SbSe3Sn(10-1) surface [P21/m, #11], outermost layer Se, subsurface Sb, Se, Se, Sn and Se by r²SCAN+rVV10 → surface energy 0.4 J/m2